Calculated properties

rev-vdW-DF2 gives an ordered monolayer of the carboxylic acid C12H24O2 (R-COOH → RCOO* + ½ H2, R = undecyl) on bare Ir(111) substrate (5.24 molecules per square nanometre, with 1 in the computational cell) (remark: this kind of calculation missed its lab check) a monolayer thickness (from the uncoated surface's top atom to the molecules', not counting H) of 16.4 Å. rev-vdW-DF2 gives an ordered monolayer of the thiol C12H26S (R-SH → RS* + ½ H2, R = dodecyl) on bare Al(111) substrate (4.84 molecules per square nanometre, with 1 in the computational cell) (remark: this kind of calculation missed its lab check) a monolayer thickness (from the uncoated surface's top atom to the molecules', not counting H) of 14.9 Å. rev-vdW-DF2 gives an ordered monolayer of the carboxylic acid C12H22O2 (R-COOH → RCOO* + ½ H2, R = undec-10-enyl) on bare Ta(110) substrate (5.21 molecules per square nanometre, with 2 in the computational cell) (remark: this kind of calculation missed its lab check; a carboxylate has bent over, and binds through its carbon too) a monolayer thickness (from the uncoated surface's top atom to the molecules', not counting H) of 14.1 Å. rev-vdW-DF2 predicts that an ordered monolayer of the amine C6H7N (R-NH2 → RNH2*, R = phenyl) on bare Ti(0001) substrate (4.49 molecules per square nanometre, with 2 in the computational cell) (remark: this kind of calculation missed its lab check; r2SCAN+rVV10's magnetism here may be an artefact; not every molecule is bonded to the surface; a ring has leant over, and binds through its carbons; without spin, though the layer may be magnetic) has a monolayer thickness (from the uncoated surface's top atom to the molecules', not counting H) of 4.4 Å. rev-vdW-DF2 gives an ordered monolayer of the thiol C12H26S (R-SH → RS* + ½ H2, R = dodecyl) on bare Ni(111) substrate (3.85 molecules per square nanometre, with 1 in the computational cell) (remark: this kind of calculation missed its lab check) a monolayer thickness (from the uncoated surface's top atom to the molecules', not counting H) of 12.2 Å. rev-vdW-DF2 gives an ordered monolayer of the carboxylic acid C13H10O2 (R-COOH → RCOO* + H*, R = biphenyl-4-yl, H* on a surface anion) on bare rutile SnO2(110) (2.33 molecules per square nanometre, with 1 in the computational cell) (remark: this kind of calculation missed its lab check; sensitive to the slab's thickness) a monolayer thickness (from the uncoated surface's top atom to the molecules', not counting H) of 6.2 Å. rev-vdW-DF2 predicts that an ordered monolayer of the carboxylic acid C11H5F17O2 (R-COOH → RCOO* + ½ H2, R = 1H,1H,2H,2H-perfluorodecyl) on bare Rh(111) substrate (2.68 molecules per square nanometre, with 1 in the computational cell) (remark: this kind of calculation missed its lab check) has a monolayer thickness (from the uncoated surface's top atom to the molecules', not counting H) of 12.5 Å. rev-vdW-DF2 predicts that an ordered monolayer of the thiol C12H23F3S (R-SH → RS* + ½ H2, R = 12,12,12-trifluorododecyl) on bare NiAl(110) (2.89 molecules per nm², 1 per cell) (remark: this kind of calculation missed its lab check) has a monolayer thickness (from the uncoated surface's top atom to the molecules', not counting H) of 10.4 Å. rev-vdW-DF2 predicts that an ordered monolayer of the phosphonic acid C4H11O3P (R-PO(OH)2 → RPO3H* + H*, R = butyl, H* on a surface anion) on unmodified GaN (10-10) surface (4.06 molecules per square nanometre, with 2 in the computational cell) (remark: this kind of calculation missed its lab check; protons moved, so the layer isn't quite the equation's product) has a monolayer thickness (from the uncoated surface's top atom to the molecules', not counting H) of 7.3 Å. rev-vdW-DF2 gives an ordered monolayer of the alcohol C10H5F17O (R-OH → RO* + H*, R = 1H,1H,2H,2H-perfluorodecyl, H* on a surface anion) on clean h-La2O3(0001) surface (2.99 molecules per square nanometre, with 2 in the computational cell) (remark: this kind of calculation missed its lab check; includes a rearrangement of the surface) a monolayer thickness (from the uncoated surface's top atom to the molecules', not counting H) of 11.7 Å. rev-vdW-DF2 predicts that an ordered monolayer of the amine C4H11N (R-NH2 → RNH2*, R = butyl) on unmodified TiC (100) surface (4.29 molecules per square nanometre, with 2 in the computational cell) (remark: this kind of calculation missed its lab check) has a monolayer thickness (from the uncoated surface's top atom to the molecules', not counting H) of 5.7 Å. rev-vdW-DF2 predicts that an ordered monolayer of the phosphonic acid C18H39O3P (R-PO(OH)2 → RPO3H* + ½ H2, R = octadecyl) on bare W(110) substrate (4.04 molecules per square nanometre, with 2 in the computational cell) (remark: this kind of calculation missed its lab check) has a monolayer thickness (from the uncoated surface's top atom to the molecules', not counting H) of 19.6 Å. rev-vdW-DF2 predicts that an ordered monolayer of the carboxylic acid C12H25NO2 (R-COOH → RCOO* + H*, R = 11-aminoundecyl, H* on a surface anion) on bare rutile TiO2(110) (2.61 molecules per square nanometre, with 1 in the computational cell) (remark: this kind of calculation missed its lab check; sensitive to the slab's thickness) has a monolayer thickness (from the uncoated surface's top atom to the molecules', not counting H) of 8.6 Å. rev-vdW-DF2 gives an ordered monolayer of the thiol C18H38S (R-SH → RS* + ½ H2, R = octadecyl) on unmodified RuAl (110) surface (3.19 molecules per square nanometre, with 2 in the computational cell) (remark: this kind of calculation missed its lab check; r2SCAN+rVV10's magnetism here may be an artefact) a monolayer thickness (from the uncoated surface's top atom to the molecules', not counting H) of 15.2 Å. rev-vdW-DF2 gives an ordered monolayer of the aminosilane C22H49NSi (O-H* + R-SiMe2(NMe2) → O-SiMe2R* + HNMe2, R = octadecyl) on hydroxylated wurtzite ZnO(0001), with 5.6 bridging OH per nm² (2.22 molecules per nm², 2 per cell) (remark: this kind of calculation missed its lab check; the polar slab has an unscreened field) a monolayer thickness (from the uncoated surface's top atom to the molecules', not counting H) of 12.2 Å. rev-vdW-DF2 predicts that an ordered monolayer of the carboxylic acid C13H26O2 (R-COOH → RCOO* + H*, R = dodecyl, H* on a surface anion) on unmodified RuO2 (110) surface (3.4 molecules per square nanometre, with 2 in the computational cell) (remark: this kind of calculation missed its lab check; r2SCAN+rVV10's magnetism here may be an artefact; without spin, though the layer may be magnetic) has a monolayer thickness (from the uncoated surface's top atom to the molecules', not counting H) of 10.9 Å. rev-vdW-DF2 predicts that an ordered monolayer of the phosphonic acid C12H27O3P (R-PO(OH)2 → RPO3H* + H*, R = dodecyl, H* on a surface anion) on bare tetragonal SrTiO3(001), SrO-ended (2.2 molecules per square nanometre, with 2 in the computational cell) (remark: this kind of calculation missed its lab check; protons moved, so the layer isn't quite the equation's product; includes a rearrangement of the surface) has a monolayer thickness (from the uncoated surface's top atom to the molecules', not counting H) of 9.3 Å. rev-vdW-DF2 predicts that an ordered monolayer of the amine C8H19N (R-NH2 → RNH2*, R = octyl) on bare CoSi2(111), ending in a Si-Co-Si trilayer (5.47 molecules per nm², 2 per cell) (remark: this kind of calculation missed its lab check; not every molecule is bonded to the surface) has a monolayer thickness (from the uncoated surface's top atom to the molecules', not counting H) of 10.7 Å. rev-vdW-DF2 predicts that an ordered monolayer of the alcohol C10H5F17O (R-OH → RO* + ½ H2, R = 1H,1H,2H,2H-perfluorodecyl) on bare Ag(111) substrate (3.47 molecules per square nanometre, with 1 in the computational cell) (remark: this kind of calculation missed its lab check) has a monolayer thickness (from the uncoated surface's top atom to the molecules', not counting H) of 13.5 Å. rev-vdW-DF2 gives an ordered monolayer of the alcohol C10H5F17O (R-OH → RO* + H*, R = 1H,1H,2H,2H-perfluorodecyl, H* on a surface anion) on bare m-HfO2(001) surface (2.53 molecules per square nanometre, with 2 in the computational cell) (remark: this kind of calculation missed its lab check) a monolayer thickness (from the uncoated surface's top atom to the molecules', not counting H) of 9.9 Å. rev-vdW-DF2 gives an ordered monolayer of the carboxylic acid C9H18O2 (R-COOH → RCOO* + ½ H2, R = octyl) on bare θ-TaN(0001), Ta termination (3.84 molecules per square nanometre, with 2 in the computational cell) (remark: this kind of calculation missed its lab check; a carboxylate has bent over, and binds through its carbon too) a monolayer thickness (from the uncoated surface's top atom to the molecules', not counting H) of 9.0 Å. rev-vdW-DF2 gives an ordered monolayer of the aminosilane C14H16F17NSi (O-H* + R-SiMe2(NMe2) → O-SiMe2R* + HNMe2, R = 1H,1H,2H,2H-perfluorodecyl) on α-quartz SiO2(10-10) with 7.6 vicinal silanols per nm² (2.55 molecules per nm², 2 per cell) (remark: this kind of calculation missed its lab check) a monolayer thickness (from the uncoated surface's top atom to the molecules', not counting H) of 12.0 Å. rev-vdW-DF2 gives an ordered monolayer of the alkyne C12H5F17 (Ge-H* + R-C≡CH → Ge-CH=CHR*, R = 1H,1H,2H,2H-perfluorodecyl) on Ge(111):H (1 H per topmost Ge) (2.89 molecules per square nanometre, with 2 in the computational cell) (remark: this kind of calculation missed its lab check) a monolayer thickness (from the uncoated surface's top atom to the molecules', not counting H) of 13.2 Å. rev-vdW-DF2 gives an ordered monolayer of the aminosilane C12H29NSi (O-H* + R-SiMe2(NMe2) → O-SiMe2R* + HNMe2, R = octyl) on hydroxylated m-ZrO2 (-111) facet with 4.5 bridging OH groups per nm² (2.25 molecules per square nanometre, with 1 in the computational cell) (remark: this kind of calculation missed its lab check; includes a rearrangement of the surface) a monolayer thickness (from the uncoated surface's top atom to the molecules', not counting H) of 6.6 Å. rev-vdW-DF2 gives an ordered monolayer of the phosphonic acid C11H23O3P (R-PO(OH)2 → RPO3H* + ½ H2, R = undec-10-enyl) on unmodified TiN (100) surface (3.74 molecules per square nanometre, with 1 in the computational cell) (remark: this kind of calculation missed its lab check) a monolayer thickness (from the uncoated surface's top atom to the molecules', not counting H) of 12.0 Å. rev-vdW-DF2 predicts that an ordered monolayer of the amine C6H7N (R-NH2 → RNH2*, R = phenyl) on adsorbate-free β-phase Ga2O3(010) (4.37 molecules per square nanometre, with 3 in the computational cell) (remark: this kind of calculation missed its lab check) has a monolayer thickness (from the uncoated surface's top atom to the molecules', not counting H) of 5.3 Å. rev-vdW-DF2 gives an ordered monolayer of the carboxylic acid C12H25NO2 (R-COOH → RCOO* + ½ H2, R = 11-aminoundecyl) on bare Au(111) substrate (5.49 molecules per square nanometre, with 2 in the computational cell) (remark: this kind of calculation missed its lab check; without the herringbone reconstruction) a monolayer thickness (from the uncoated surface's top atom to the molecules', not counting H) of 16.0 Å. rev-vdW-DF2 predicts that an ordered monolayer of the carboxylic acid C12H25NO2 (R-COOH → RCOO* + H*, R = 11-aminoundecyl, H* on a surface anion) on bare monoclinic WO3(001) (1.84 molecules per nm², 1 per cell) (remark: this kind of calculation missed its lab check; protons moved, so the layer isn't quite the equation's product) has a monolayer thickness (from the uncoated surface's top atom to the molecules', not counting H) of 5.7 Å.